Computed values

gas-phase ion-pair dissociation e⁻ + SiClBr₂I → SiClBrI⁺ + Br⁻ + e⁻
functional: B2GP-PLYP-D3(BJ)//ωB97X-D3(BJ)
remark: not checked against measurements
thermodynamic energy threshold E_thr at 0 K: 7.95 eV

dissociative ionization of gaseous CF₃CH₂OH into CF₃CHOH + H⁺ + 2 e⁻ by electron impact, parent molecule: 2,2,2-trifluoroethanol
functional: ωB97M-V//ωB97X-D3(BJ)
thermodynamic energy threshold E_thr at 0 K: 17.49 eV

gas-phase dissociative ionization e⁻ + TaF5(SMe2) → TaF5 + Me2S⁺ + 2 e⁻
functional: r2SCAN-D4//ωB97X-D3(BJ)
remark: not checked against measurements
thermodynamic energy threshold E_thr at 0 K: 9.37 eV

gas-phase dissociative ionization e⁻ + SeEtCl → SeCl⁺ + C2H5 + 2 e⁻
functional: B2GP-PLYP-D3(BJ)//ωB97X-D3(BJ)
remark: not checked against measurements
thermodynamic energy threshold E_thr at 0 K: 11.82 eV

dissociative attachment process e + TiH₂F → H⁻ + TiHF in the gas phase
functional: B2GP-PLYP-D3(BJ)//ωB97X-D3(BJ)
remark: not checked against measurements
thermodynamic energy threshold E_thr at 0 K: 2.10 eV

dissociative attachment process e + CrOF₃ → O⁻ + CrF₃ in the gas phase
functional: CCSD(T)//ωB97X-D3(BJ)
remark: not checked against measurements; some of this molecule's thresholds have a large triples correction
thermodynamic energy threshold E_thr at 0 K: 2.73 eV

gas-phase dissociative ionization e⁻ + Nb(NtBu)F3 → Nb(NtBu)F2⁺ + F + 2 e⁻
functional: ωB97M-V//ωB97X-D3(BJ)
remark: not checked against measurements
thermodynamic energy threshold E_thr at 0 K: 13.81 eV

electron-impact ion-pair formation of Fe⁺ and Cl⁻ from gas-phase FeCl
functional: CCSD(T)//ωB97X-D3(BJ)
remark: not checked against measurements; a ground state's spin is unsure
thermodynamic energy threshold E_thr at 0 K: 7.80 eV